Calculated properties

Within r2SCAN+rVV10, from the Fermi surface, Na₃Y₄Ir₂I₆ (Pm, #6) is found to have a mean plasma frequency of 1.99 eV.